First-principles data

beta-Si3N4 (space group P6_3/m, #176), magnesium at the silicon position, charge state 0, Cs symmetry; HSE06 at r2SCAN's lattice; mean Mg–N distance (defect Mg to 4 N neighbours) 1.954 Å